Relaxed structures from a DFT study of these cases:
- an O vacancy with added F near the interface of Si4O5N2 on Si(001)
- an O vacancy near the interface of Si4O5N2 on Si(001)

They can include metastable forms and reference structures, such as a clean host or a free molecule. Learned potentials proposed many of the starting structures, and made any amorphous part.

A periodic cell (FH6N22O53Si154, charge -1), relaxed in r2SCAN:
236
Lattice="11.5491 0 0 0 11.5491 0 -0.5436 -0.5228 28.8671" pbc="T T T"
O 10.905 7.321 0.152
O 0.41 11.338 0.296
O 3.321 11.27 0.338
Si 4.412 7.541 0.494
Si 10.316 11.424 0.507
Si 2.212 3.566 0.649
Si 9.314 3.853 0.572
Si 4.974 11.232 0.631
Si 5.226 3.417 0.817
Si 9.469 7.461 1.012
Si 2.175 7.605 1.029
Si 1.86 11.343 1.127
O 5.551 7.89 1.604
Si 9.572 1.79 1.814
Si 1.784 5.525 2.022
Si 9.56 9.581 1.974
Si 5.496 1.514 2.068
Si 1.856 1.827 2.222
Si 9.399 5.526 2.233
Si 5.557 9.475 2.176
Si 1.805 9.429 2.405
Si 5.567 4.773 2.663
Si 7.576 1.728 3.251
Si 11.37 1.853 3.409
Si 11.415 5.534 3.446
Si 7.596 9.583 3.363
Si 3.604 5.563 3.545
Si 7.508 5.601 3.54
Si 11.333 9.445 3.542
Si 3.732 1.743 3.603
Si 3.737 9.498 3.685
Si 7.515 3.623 4.761
Si 11.365 7.477 4.829
Si 7.544 7.607 4.76
Si 11.367 11.443 4.789
Si 7.569 11.45 4.773
Si 3.692 3.682 4.914
Si 11.385 3.676 4.887
Si 3.692 7.501 4.895
Si 3.677 11.416 4.978
Si 9.432 3.629 6.203
Si 5.644 3.67 6.202
Si 1.74 7.511 6.209
Si 5.648 7.536 6.197
Si 9.438 7.508 6.184
Si 1.704 11.404 6.219
Si 5.663 11.413 6.203
Si 9.464 11.411 6.176
Si 1.746 3.643 6.267
Si 1.721 9.461 7.536
Si 5.625 9.473 7.548
Si 9.464 9.465 7.525
Si 1.726 1.734 7.617
Si 9.477 1.737 7.595
Si 5.63 1.76 7.579
Si 1.743 5.597 7.59
Si 5.653 5.603 7.564
Si 9.437 5.582 7.555
Si 3.688 1.731 8.915
Si 7.539 1.736 8.939
Si 3.701 5.618 8.92
Si 11.363 5.607 8.938
Si 3.659 9.482 8.873
Si 7.546 9.476 8.91
Si 11.374 9.477 8.917
Si 11.379 1.715 8.977
Si 7.543 5.612 8.951
Si 3.666 -0.183 10.289
Si 7.527 -0.176 10.324
Si -0.165 3.659 10.289
Si 3.69 3.657 10.257
Si 7.526 3.66 10.273
Si -0.166 7.569 10.278
Si 3.664 7.582 10.258
Si 7.539 7.567 10.28
Si -0.162 11.356 10.35
Si 1.777 3.638 11.637
Si 9.444 3.624 11.613
Si 5.602 3.669 11.628
Si 5.59 7.647 11.611
Si 9.469 7.598 11.632
Si 1.778 -0.192 11.707
Si 5.569 -0.175 11.668
Si 9.456 -0.172 11.695
Si 1.753 7.549 11.661
Si 9.485 5.599 12.837
Si 5.541 5.681 12.848
Si 5.565 1.746 13.02
Si 1.76 5.572 12.962
Si 1.753 1.742 13.067
Si 9.444 1.748 13.06
Si 1.812 9.445 13.093
Si 5.618 9.51 13.117
Si 9.447 9.481 13.085
Si 7.521 5.763 14.042
Si -0.212 5.43 14.249
Si 3.697 5.662 14.312
Si -0.182 1.701 14.444
Si 7.481 1.718 14.387
Si 3.678 1.803 14.444
Si -0.15 9.411 14.404
Si 3.718 9.447 14.538
Si 7.556 9.616 14.524
Si 7.328 3.852 15.292
Si -0.126 7.355 15.531
Si 7.528 7.538 15.593
Si -0.185 -0.244 15.815
Si 3.737 -0.109 15.825
Si -0.265 3.607 15.839
Si 3.611 3.799 15.755
Si 3.734 7.464 15.881
Si 7.619 -0.02 16.064
Si 9.066 3.856 16.755
Si 5.621 4.441 16.805
Si 9.485 7.08 16.777
Si 1.682 6.874 16.932
Si 1.747 0.172 17.03
H 1.732 1.671 17.047
Si 5.779 6.79 16.951
Si 1.699 4.369 17.067
Si 5.579 -0.045 17.32
N 9.282 5.426 17.421
Si 9.679 -0.039 17.478
O 8.302 2.761 17.793
O 1.366 7.841 18.236
O 5.359 10.11 18.227
N 5.648 1.342 18.442
O 6.037 3.953 18.357
N 9.767 7.634 18.421
O 10.239 1.126 18.531
O 6.275 6.974 18.513
O 9.473 10.239 18.471
Si 6.898 2.6 18.615
O 1.973 3.713 18.559
Si 9.692 6.007 18.953
Si 1.837 -0.052 19.364
Si 9.381 8.937 19.425
O 11.123 5.44 19.467
N 3.553 -0.102 19.629
O 3.405 8.669 19.579
Si 4.42 9.94 19.565
Si 1.795 8.375 19.693
Si 4.535 1.321 19.802
Si 7.128 7.064 19.89
Si 10.857 1.331 20.036
N 1.036 1.49 19.961
Si 1.915 3.041 20.036
N 7.791 8.668 20.016
O 7.399 2.326 20.121
N 8.475 5.927 20.131
N 1.173 9.992 20.055
N 3.478 2.529 20.575
O 1.344 7.103 20.687
O 7.549 -0.296 20.806
Si 0.433 5.702 20.824
O 10.362 9.029 20.771
O 5.404 9.706 20.827
O 10.58 -0.002 20.899
O 10.139 2.51 20.899
H 6.136 6.838 20.942
O 1.318 4.297 20.983
Si 7.01 9.749 21.073
Si 7.042 1.189 21.244
Si -0.116 10.206 21.178
N 5.362 1.165 21.357
Si 9.002 5.654 21.738
N 10.737 5.873 22.034
H 2.898 0.533 22.097
Si 3.873 1.625 22.081
O 8.608 4.164 22.23
Si 9.245 2.683 22.268
O 7.995 1.653 22.464
O 8.092 6.708 22.567
O 7.32 9.286 22.607
O 0.532 10.423 22.658
Si 7.225 7.834 23.326
O 5.637 7.446 23.36
O 3.936 2.081 23.645
O 10.166 2.473 23.568
H 1.28 4.808 23.732
Si 10.946 6.192 23.72
O 10.76 7.781 24.039
Si 0.993 10.931 24.156
N 0.858 5.522 24.312
O 3.213 8.103 24.302
O 2.499 -0.023 24.365
H 7.058 4.414 24.353
O 9.64 5.562 24.47
O 0.041 0.589 24.635
Si 4.697 7.544 24.677
Si 3.572 1.077 24.92
N 7.824 7.781 24.929
Si 10.476 1.706 24.955
N 0.85 9.505 25.084
N 7.098 4.996 25.177
Si 8.377 6.12 25.328
Si 10.879 8.784 25.317
O 4.915 0.313 25.409
O 4.595 6.069 25.378
O 9.772 9.952 25.414
Si 2.182 8.546 25.501
O 9.2 0.958 25.616
N 5.361 8.667 25.797
O 10.987 2.83 25.983
Si 1.357 5.601 25.969
Si 7.039 8.868 26.041
N 7.265 10.59 26.026
O 3.024 1.988 26.136
Si 5.723 5.187 26.179
O 1.824 7.134 26.222
Si 8.894 11.045 26.249
O 2.478 4.505 26.368
O 2.942 9.52 26.53
Si 5.928 -0.033 26.653
O 10.866 7.936 26.688
N 5.101 3.7 26.766
Si 3.404 3.329 27.012
N 0.01 5.296 27.004
N 8.857 6.187 26.951
Si 4.403 9.2 27.11
O 6.484 1.342 27.3
Si -0.376 3.654 27.357
O 6.276 6.064 27.448
Si 10.45 6.541 27.42
O 7.427 8.41 27.557
O 9.238 11.016 27.835
Si 6.097 2.808 27.919
N 5.086 10.586 27.857
Si 7.617 6.827 27.966
O 4.202 8.008 28.146
O 0.762 2.859 28.169
O 7.485 3.465 28.425
O 9.938 3.641 28.364
H 1.13 7.333 28.535
N 3.209 3.028 28.727
F 4.106 5.562 28.776

A periodic cell (FH6N22O53Si154, charge +1), relaxed in r2SCAN:
236
Lattice="11.5491 0 0 0 11.5491 0 -0.5436 -0.5228 28.8671" pbc="T T T"
Si 5.43 7.18 0.184
O 11.192 7.373 0.237
O 0.425 11.38 0.247
O 3.356 11.305 0.385
Si 10.338 11.475 0.492
Si 2.179 3.513 0.635
Si 9.324 3.871 0.566
Si 5.01 11.332 0.639
Si 5.197 3.505 0.843
Si 1.357 7.482 0.9
O 6.45 8.179 1.13
Si 1.861 11.329 1.1
Si 9.602 7.536 1.153
Si 9.586 1.819 1.817
Si 1.722 5.456 2.013
Si 5.502 5.553 1.968
Si 5.808 9.499 1.967
Si 9.645 9.668 2.036
Si 5.513 1.606 2.087
Si 1.855 1.793 2.226
Si 9.402 5.525 2.244
Si 1.76 9.341 2.273
Si 7.598 1.732 3.253
Si 11.38 1.847 3.416
Si 3.649 5.561 3.42
Si 7.393 5.622 3.426
Si 3.837 9.28 3.4
Si 7.657 9.616 3.402
Si 11.397 5.512 3.49
Si 3.732 1.675 3.594
Si 11.402 9.473 3.587
Si 7.52 3.651 4.726
Si 7.539 7.596 4.732
Si 7.601 -0.077 4.793
Si 3.707 3.66 4.844
Si 3.703 7.448 4.838
Si 11.372 7.481 4.835
Si 3.722 11.237 4.802
Si 11.402 11.458 4.816
Si 11.385 3.658 4.899
Si 5.649 11.36 6.142
Si 1.787 3.658 6.218
Si 5.641 3.659 6.175
Si 9.417 3.675 6.178
Si 1.761 7.504 6.183
Si 5.646 7.526 6.164
Si 9.432 7.511 6.165
Si 1.79 11.36 6.153
Si 9.491 11.425 6.186
Si 1.797 1.717 7.543
Si 5.613 1.721 7.523
Si 5.656 5.598 7.536
Si 1.738 9.452 7.515
Si 5.626 9.453 7.529
Si 9.459 9.466 7.514
Si 9.461 1.763 7.571
Si 1.77 5.596 7.571
Si 9.437 5.602 7.553
Si -0.136 1.733 8.904
Si 3.705 1.727 8.906
Si 7.521 1.722 8.908
Si 3.715 5.61 8.913
Si 7.538 5.604 8.942
Si 11.379 5.603 8.922
Si -0.166 9.469 8.889
Si 3.667 9.473 8.863
Si 7.542 9.466 8.899
Si 3.673 7.575 10.25
Si -0.156 -0.18 10.298
Si 7.522 -0.182 10.308
Si 7.518 3.646 10.254
Si -0.145 3.65 10.263
Si 3.7 3.651 10.252
Si -0.156 7.567 10.26
Si 7.536 7.559 10.272
Si 3.673 11.36 10.277
Si 1.784 3.635 11.63
Si 9.45 3.609 11.583
Si 5.607 3.664 11.627
Si 5.592 7.641 11.61
Si 9.474 7.587 11.615
Si 1.775 -0.187 11.683
Si 5.572 -0.179 11.663
Si 9.463 -0.171 11.664
Si 1.759 7.542 11.651
Si 9.488 5.586 12.818
Si 5.542 5.676 12.848
Si 5.566 1.741 13.019
Si 9.446 1.741 13.046
Si 1.759 5.568 12.958
Si 1.752 1.738 13.061
Si 1.808 9.446 13.079
Si 5.619 9.506 13.113
Si 9.453 9.479 13.064
Si 7.527 5.755 14.035
Si -0.216 5.425 14.244
Si 3.695 5.658 14.31
Si -0.185 1.697 14.44
Si 7.484 1.712 14.382
Si 3.677 1.799 14.443
Si -0.152 9.406 14.398
Si 3.714 9.448 14.53
Si 7.561 9.61 14.513
Si 7.33 3.846 15.29
Si -0.134 7.35 15.533
Si 7.531 7.531 15.588
Si -0.19 -0.25 15.811
Si 3.732 -0.114 15.827
Si -0.271 3.604 15.837
Si 3.608 3.796 15.755
Si 3.728 7.462 15.875
Si 7.614 -0.028 16.062
Si 9.06 3.85 16.764
Si 5.621 4.438 16.803
Si 9.478 7.072 16.791
Si 1.677 6.873 16.936
Si 1.74 0.17 17.031
H 1.725 1.669 17.04
Si 5.775 6.792 16.952
Si 1.693 4.368 17.069
Si 5.571 -0.053 17.33
N 9.269 5.418 17.438
Si 9.671 -0.049 17.478
O 8.295 2.749 17.792
O 1.36 7.828 18.245
O 5.348 10.107 18.242
N 5.64 1.337 18.446
O 6.036 3.949 18.353
N 9.742 7.63 18.435
O 10.234 1.113 18.529
O 6.263 6.978 18.517
O 9.453 10.234 18.476
Si 6.892 2.592 18.619
O 1.954 3.723 18.566
Si 9.665 6.005 18.973
Si 1.827 -0.05 19.369
Si 9.362 8.939 19.438
O 11.089 5.439 19.5
N 3.541 -0.102 19.64
O 3.391 8.667 19.595
Si 4.406 9.938 19.581
Si 1.781 8.372 19.703
Si 4.522 1.322 19.805
Si 7.102 7.073 19.901
Si 10.847 1.33 20.034
N 1.025 1.493 19.962
Si 1.899 3.046 20.041
N 7.775 8.668 20.042
O 7.391 2.316 20.127
N 1.158 9.993 20.06
N 8.446 5.934 20.156
N 3.465 2.536 20.577
O 1.316 7.108 20.706
O 7.537 -0.304 20.844
Si 0.412 5.704 20.847
O 10.344 9.035 20.784
O 5.387 9.703 20.849
O 10.577 0.008 20.919
O 10.118 2.515 20.884
O 1.295 4.298 20.998
H 6.115 6.852 20.962
Si 6.992 9.744 21.099
Si -0.128 10.208 21.184
Si 7.027 1.188 21.255
N 5.347 1.169 21.363
Si 8.975 5.652 21.755
H 2.874 0.553 22.109
Si 3.859 1.638 22.081
N 10.706 5.876 22.067
Si 9.233 2.68 22.255
O 8.601 4.164 22.261
O 7.983 1.658 22.474
O 8.089 6.687 22.642
O 7.296 9.269 22.641
O 0.52 10.402 22.677
Si 7.231 7.831 23.375
O 10.177 2.463 23.544
O 5.651 7.423 23.474
O 3.929 2.085 23.654
H 1.184 4.735 23.73
Si 10.918 6.189 23.744
O 10.759 7.778 24.092
Si 1.004 10.925 24.156
N 0.831 5.493 24.301
O 2.511 -0.042 24.38
O 3.245 8.133 24.373
O 0.055 0.585 24.648
O 9.635 5.587 24.588
H 7.108 4.335 24.752
Si 4.711 7.57 24.774
Si 3.587 1.064 24.911
Si 10.482 1.702 24.927
N 7.833 7.808 25
N 0.871 9.514 25.119
Si 10.9 8.804 25.341
O 4.931 0.29 25.386
N 7.108 5.075 25.444
Si 8.397 6.189 25.438
O 9.782 9.956 25.454
O 9.202 0.97 25.604
O 4.598 6.126 25.555
Si 2.187 8.543 25.555
Si 1.363 5.567 25.934
N 5.368 8.642 25.941
O 10.974 2.842 25.955
N 7.267 10.608 26.039
Si 7.045 8.903 26.096
O 3.082 1.948 26.171
O 1.797 7.101 26.201
Si 8.896 11.069 26.25
O 2.449 4.43 26.296
Si 5.684 5.23 26.35
Si 5.911 -0.035 26.648
O 10.889 7.962 26.737
O 2.925 9.437 26.667
N 5.098 3.724 26.839
Si 3.388 3.315 27.018
N 0.025 5.28 27.012
N 8.876 6.257 27.095
O 6.455 1.343 27.313
Si -0.382 3.628 27.338
Si 4.391 9.152 27.26
Si 10.519 6.548 27.416
O 7.467 8.482 27.622
O 9.219 -0.493 27.844
O 6.193 6.173 27.822
N 5.082 10.607 27.877
Si 6.083 2.787 27.967
Si 7.728 6.973 28.147
O 0.729 2.803 28.157
O 9.928 3.673 28.344
F 3.761 5.72 28.279
O 4.178 8.016 28.386
O 7.469 3.472 28.453
H 1.517 7.127 28.488
N 3.181 3.032 28.734

A periodic cell (FH6N22O53Si154, net moment 1 μB), relaxed in r2SCAN:
236
Lattice="11.5491 0 0 0 11.5491 0 -0.5436 -0.5228 28.8671" pbc="T T T"
Si 5.421 7.181 0.186
O 11.185 7.375 0.231
O 0.436 11.373 0.229
O 3.357 11.308 0.369
Si 10.351 11.473 0.497
Si 2.182 3.516 0.645
Si 9.322 3.867 0.566
Si 5.008 11.333 0.641
Si 5.198 3.501 0.847
Si 1.362 7.481 0.92
O 6.437 8.188 1.121
Si 1.865 11.326 1.097
Si 9.6 7.54 1.163
Si 9.588 1.817 1.815
Si 1.727 5.455 2.016
Si 5.506 5.55 1.965
Si 5.806 9.504 1.971
Si 9.647 9.672 2.037
Si 5.514 1.604 2.09
Si 1.855 1.791 2.224
Si 9.406 5.524 2.238
Si 1.772 9.34 2.273
Si 7.602 1.735 3.249
Si 11.381 1.843 3.415
Si 3.652 5.557 3.415
Si 7.4 5.619 3.421
Si 3.838 9.284 3.405
Si 7.662 9.619 3.398
Si 11.399 5.51 3.481
Si 3.731 1.673 3.595
Si 11.409 9.474 3.582
Si 7.517 3.65 4.728
Si 7.544 7.596 4.73
Si 7.603 -0.076 4.793
Si 3.71 3.66 4.846
Si 3.704 7.446 4.838
Si 11.374 7.48 4.831
Si 3.724 11.24 4.813
Si 11.403 11.455 4.821
Si 11.386 3.657 4.897
Si 5.653 11.364 6.146
Si 1.787 3.658 6.217
Si 5.642 3.659 6.18
Si 9.417 3.674 6.178
Si 1.761 7.505 6.183
Si 5.649 7.526 6.162
Si 9.436 7.511 6.165
Si 1.789 11.362 6.159
Si 9.492 11.422 6.189
Si 1.795 1.719 7.545
Si 5.615 1.723 7.526
Si 5.653 5.599 7.535
Si 9.441 5.602 7.55
Si 1.74 9.45 7.514
Si 5.627 9.453 7.526
Si 9.459 9.465 7.513
Si 9.459 1.763 7.569
Si 1.77 5.596 7.568
Si -0.138 1.736 8.904
Si 3.705 1.727 8.906
Si 7.522 1.722 8.91
Si -0.169 5.603 8.921
Si 3.714 5.612 8.914
Si 7.539 5.606 8.938
Si -0.166 9.47 8.889
Si 3.668 9.472 8.864
Si 7.542 9.467 8.899
Si -0.158 -0.178 10.299
Si 7.522 -0.182 10.31
Si 7.518 3.648 10.254
Si -0.145 3.652 10.266
Si 3.699 3.652 10.253
Si -0.156 7.567 10.26
Si 3.673 7.575 10.254
Si 7.536 7.56 10.272
Si 3.672 11.359 10.278
Si 1.784 3.635 11.63
Si 9.449 3.612 11.584
Si 5.606 3.665 11.626
Si 5.593 7.641 11.61
Si 9.474 7.589 11.613
Si 1.773 -0.187 11.682
Si 5.571 -0.179 11.662
Si 9.463 -0.171 11.664
Si 1.758 7.544 11.651
Si 9.487 5.588 12.819
Si 5.542 5.676 12.848
Si 5.565 1.741 13.017
Si 9.444 1.742 13.045
Si 1.759 5.569 12.957
Si 1.752 1.738 13.061
Si 1.806 9.447 13.077
Si 5.619 9.506 13.112
Si 9.453 9.479 13.064
Si 7.526 5.755 14.038
Si -0.216 5.427 14.245
Si 3.695 5.659 14.311
Si -0.187 1.698 14.44
Si 7.482 1.713 14.382
Si 3.677 1.8 14.443
Si -0.153 9.406 14.399
Si 3.713 9.447 14.53
Si 7.56 9.609 14.515
Si 7.329 3.847 15.293
Si -0.135 7.351 15.534
Si 7.528 7.531 15.591
Si -0.193 -0.248 15.812
Si 3.732 -0.114 15.826
Si -0.271 3.606 15.837
Si 3.608 3.796 15.756
Si 3.727 7.463 15.876
Si 7.613 -0.029 16.061
Si 9.061 3.851 16.763
Si 5.62 4.438 16.805
Si 9.477 7.073 16.789
Si 1.677 6.871 16.934
Si 1.739 0.172 17.029
H 1.723 1.671 17.05
Si 5.773 6.79 16.952
Si 1.693 4.369 17.067
Si 5.571 -0.054 17.327
N 9.268 5.419 17.44
Si 9.669 -0.048 17.477
O 8.296 2.752 17.799
O 1.361 7.826 18.247
O 5.348 10.108 18.246
N 5.639 1.335 18.448
O 6.034 3.948 18.358
N 9.742 7.63 18.437
O 10.232 1.112 18.534
O 6.261 6.979 18.52
O 9.453 10.236 18.481
Si 6.891 2.593 18.619
O 1.953 3.725 18.567
Si 9.664 6.005 18.973
Si 1.825 -0.051 19.365
Si 9.362 8.939 19.438
O 11.088 5.439 19.502
N 3.539 -0.103 19.642
O 3.39 8.667 19.601
Si 4.406 9.939 19.582
Si 1.779 8.372 19.703
Si 4.522 1.322 19.804
Si 7.102 7.072 19.901
Si 10.846 1.329 20.036
N 1.024 1.493 19.963
Si 1.898 3.046 20.04
N 7.775 8.668 20.044
O 7.389 2.316 20.128
N 1.157 9.992 20.059
N 8.445 5.934 20.157
N 3.464 2.535 20.577
O 1.315 7.108 20.708
O 7.536 -0.304 20.847
Si 0.411 5.703 20.848
O 10.344 9.035 20.786
O 10.578 0.008 20.923
O 10.117 2.514 20.887
O 5.386 9.703 20.851
O 1.295 4.297 21
H 6.116 6.852 20.963
Si 6.992 9.743 21.101
Si -0.127 10.207 21.184
Si 7.026 1.187 21.256
N 5.346 1.167 21.364
Si 8.974 5.652 21.756
H 2.873 0.552 22.108
Si 3.857 1.636 22.081
N 10.704 5.874 22.068
Si 9.231 2.68 22.258
O 8.599 4.163 22.261
O 7.981 1.658 22.476
O 8.087 6.69 22.638
O 7.295 9.27 22.643
O 0.526 10.4 22.674
Si 7.231 7.831 23.379
O 10.174 2.463 23.547
O 5.65 7.423 23.472
O 3.927 2.084 23.653
H 1.18 4.734 23.732
Si 10.916 6.19 23.745
O 10.758 7.78 24.083
Si 1.006 10.923 24.156
N 0.83 5.495 24.301
O 2.513 -0.042 24.38
O 3.246 8.13 24.37
O 0.055 0.584 24.638
O 9.63 5.588 24.582
H 7.106 4.332 24.758
Si 4.712 7.57 24.776
Si 3.588 1.064 24.914
Si 10.486 1.702 24.93
N 7.833 7.809 24.999
N 0.871 9.511 25.114
Si 10.898 8.802 25.338
O 4.933 0.29 25.382
N 7.103 5.079 25.441
Si 8.395 6.188 25.443
O 9.785 9.959 25.448
O 9.207 0.97 25.607
O 4.599 6.127 25.555
Si 2.188 8.541 25.554
Si 1.36 5.566 25.938
N 5.368 8.647 25.935
O 10.991 2.839 25.952
N 7.27 10.608 26.037
Si 7.045 8.903 26.098
O 3.082 1.95 26.169
O 1.798 7.101 26.199
O 2.448 4.428 26.291
Si 8.9 11.067 26.255
Si 5.684 5.233 26.358
Si 5.914 -0.035 26.649
O 10.887 7.957 26.726
O 2.927 9.443 26.656
N 5.098 3.723 26.837
Si 3.388 3.316 27.023
N 0.02 5.279 27.007
N 8.874 6.257 27.093
O 6.459 1.346 27.303
Si -0.379 3.626 27.34
Si 4.391 9.155 27.258
Si 10.518 6.548 27.423
O 7.467 8.48 27.62
O 9.226 -0.499 27.844
O 6.192 6.175 27.819
N 5.083 10.608 27.874
Si 6.081 2.786 27.97
O 0.736 2.811 28.159
Si 7.73 6.973 28.155
O 9.917 3.655 28.325
F 3.763 5.715 28.27
O 7.467 3.475 28.448
O 4.17 8.01 28.368
H 1.502 7.121 28.496
N 3.183 3.03 28.733

A periodic cell (FH6N22O53Si154, charge -1), relaxed in r2SCAN:
236
Lattice="11.5491 0 0 0 11.5491 0 -0.5436 -0.5228 28.8671" pbc="T T T"
O 10.937 7.298 0.185
O 0.407 11.345 0.316
O 3.316 11.334 0.343
Si 10.314 11.417 0.518
Si 9.304 3.852 0.573
Si 4.692 7.281 0.57
Si 4.965 11.301 0.623
Si 2.202 3.563 0.658
Si 5.205 3.458 0.829
Si 9.496 7.453 1.031
Si 2.395 7.559 1.069
Si 1.861 11.337 1.138
O 5.84 8.074 1.577
Si 9.57 1.794 1.82
Si 1.795 5.518 2.037
Si 5.464 5.459 1.985
Si 9.569 9.58 1.986
Si 5.493 1.566 2.082
Si 1.853 1.821 2.234
Si 9.361 5.515 2.247
Si 5.606 9.593 2.155
Si 1.838 9.393 2.374
Si 7.579 1.729 3.257
Si 11.369 1.851 3.414
Si 11.402 5.539 3.43
Si 7.358 5.595 3.423
Si 7.613 9.637 3.386
Si 3.669 5.505 3.496
Si 11.366 9.446 3.519
Si 3.725 1.71 3.617
Si 3.763 9.484 3.655
Si 7.504 3.649 4.739
Si 7.508 7.597 4.706
Si 7.589 -0.073 4.803
Si 11.361 7.483 4.811
Si 11.38 11.436 4.783
Si 3.706 3.658 4.922
Si 11.382 3.69 4.868
Si 3.709 7.466 4.851
Si 3.695 11.382 4.98
Si 9.414 7.52 6.138
Si 1.755 3.661 6.238
Si 5.651 3.655 6.22
Si 9.418 3.686 6.168
Si 1.75 7.512 6.175
Si 5.643 7.539 6.179
Si 1.717 11.406 6.211
Si 5.671 11.411 6.212
Si 9.485 11.434 6.182
Si 9.426 5.617 7.542
Si 1.723 9.459 7.519
Si 5.624 9.467 7.545
Si 9.45 9.47 7.504
Si 1.743 1.747 7.594
Si 5.633 1.748 7.592
Si 9.461 1.777 7.572
Si 1.753 5.611 7.574
Si 5.655 5.613 7.552
Si 3.687 1.739 8.92
Si 7.542 1.743 8.945
Si -0.169 1.755 8.947
Si 3.704 5.621 8.915
Si 11.363 5.619 8.924
Si 3.655 9.485 8.866
Si 7.543 9.477 8.907
Si 11.368 9.475 8.892
Si 7.539 5.618 8.95
Si -0.169 -0.177 10.311
Si 3.663 -0.18 10.284
Si 7.528 -0.174 10.322
Si -0.164 3.677 10.285
Si 3.689 3.665 10.26
Si 7.527 3.668 10.276
Si -0.167 7.578 10.267
Si 3.665 7.587 10.253
Si 7.537 7.572 10.281
Si 1.776 3.649 11.637
Si 9.446 3.631 11.613
Si 5.602 3.675 11.631
Si 9.469 7.599 11.628
Si 5.587 7.652 11.611
Si 1.767 -0.18 11.689
Si 5.568 -0.17 11.665
Si 9.461 -0.167 11.684
Si 1.752 7.553 11.655
Si 9.486 5.604 12.84
Si 5.54 5.687 12.851
Si 5.564 1.75 13.021
Si 1.757 5.58 12.964
Si 1.748 1.747 13.063
Si 9.446 1.751 13.057
Si 1.805 9.454 13.085
Si 5.617 9.515 13.116
Si 9.452 9.485 13.08
Si 7.521 5.766 14.043
Si -0.212 5.433 14.254
Si 3.695 5.667 14.313
Si -0.183 1.703 14.447
Si 7.482 1.718 14.387
Si 3.674 1.806 14.443
Si -0.151 9.414 14.407
Si 3.714 9.454 14.534
Si 7.558 9.618 14.521
Si 7.33 3.853 15.292
Si -0.127 7.357 15.538
Si 7.531 7.54 15.595
Si -0.187 -0.241 15.819
Si 3.733 -0.106 15.827
Si -0.266 3.609 15.843
Si 3.61 3.803 15.755
Si 3.732 7.468 15.88
Si 7.618 -0.02 16.067
Si 9.064 3.855 16.76
Si 5.622 4.441 16.805
Si 9.484 7.078 16.788
Si 1.683 6.876 16.939
Si 1.744 0.169 17.038
Si 5.779 6.794 16.954
H 1.73 1.668 17.05
Si 1.7 4.368 17.075
Si 5.575 -0.046 17.326
N 9.279 5.423 17.427
Si 9.677 -0.043 17.487
O 8.298 2.755 17.791
O 1.367 7.842 18.24
O 5.355 10.107 18.227
N 5.643 1.34 18.444
O 6.037 3.951 18.355
N 9.763 7.63 18.429
O 10.236 1.117 18.542
O 6.278 6.974 18.514
O 9.469 10.231 18.473
Si 6.896 2.595 18.619
O 1.974 3.707 18.562
Si 9.686 6.002 18.965
Si 1.835 -0.057 19.375
Si 9.377 8.933 19.436
O 11.118 5.438 19.475
N 3.552 -0.106 19.63
O 3.405 8.665 19.581
Si 4.419 9.937 19.571
Si 1.795 8.371 19.702
Si 4.531 1.319 19.81
Si 7.123 7.062 19.899
Si 10.856 1.322 20.049
N 1.035 1.485 19.964
Si 1.912 3.037 20.044
N 7.788 8.664 20.026
O 7.398 2.317 20.123
N 8.467 5.921 20.138
N 1.173 9.988 20.066
N 3.475 2.525 20.582
O 1.341 7.099 20.69
O 7.548 -0.302 20.816
Si 0.425 5.699 20.837
O 10.362 9.024 20.777
O 5.404 9.702 20.83
O 10.588 -0.009 20.916
O 10.136 2.502 20.906
H 6.122 6.837 20.943
O 1.308 4.291 20.985
Si 7.009 9.743 21.088
Si -0.113 10.195 21.198
Si 7.041 1.184 21.251
N 5.36 1.161 21.36
Si 8.993 5.652 21.751
N 10.726 5.877 22.041
H 2.895 0.524 22.096
Si 3.87 1.616 22.093
O 8.608 4.157 22.235
Si 9.245 2.677 22.28
O 7.993 1.65 22.469
O 8.077 6.707 22.569
O 7.319 9.28 22.62
O 0.533 10.39 22.679
O 5.639 7.45 23.398
Si 7.225 7.831 23.353
O 10.172 2.457 23.573
O 3.933 2.061 23.656
Si 10.937 6.181 23.733
H 1.155 4.678 23.772
O 10.78 7.766 24.076
Si 1.006 10.904 24.177
N 0.84 5.483 24.3
O 3.232 8.112 24.34
O 2.514 -0.056 24.37
H 7.026 4.422 24.409
O 9.62 5.555 24.469
O 0.055 0.573 24.636
Si 4.705 7.536 24.724
Si 3.589 1.042 24.93
Si 10.484 1.684 24.96
N 7.834 7.774 24.95
N 0.873 9.493 25.124
N 7.092 4.995 25.239
O 4.939 0.275 25.384
O 4.599 6.057 25.41
Si 8.378 6.111 25.359
Si 10.902 8.768 25.357
O 9.791 9.934 25.444
Si 2.199 8.518 25.548
O 9.206 0.934 25.612
N 5.37 8.63 25.867
O 10.988 2.807 25.99
Si 1.351 5.553 25.956
N 7.273 10.568 26.041
Si 7.047 8.849 26.073
O 3.057 1.923 26.169
Si 5.709 5.183 26.24
O 1.807 7.084 26.196
O 2.43 4.395 26.276
Si 8.899 11.028 26.262
O 2.952 9.425 26.633
Si 5.924 -0.06 26.653
O 10.885 7.925 26.729
N 5.095 3.675 26.775
Si 3.395 3.304 27.008
N 0.015 5.268 27.015
N 8.872 6.181 26.977
Si 4.425 9.123 27.22
O 6.475 1.32 27.301
Si -0.382 3.632 27.366
O 6.28 6.038 27.53
Si 10.473 6.523 27.45
O 7.455 8.397 27.584
O 9.237 11.022 27.85
Si 6.077 2.776 27.93
N 5.082 10.589 27.87
Si 7.636 6.818 28.002
O 0.728 2.821 28.201
F 3.74 5.705 28.201
O 4.295 8.015 28.329
O 7.463 3.437 28.447
O 9.916 3.633 28.355
H 1.306 7.238 28.579
N 3.187 3.013 28.725
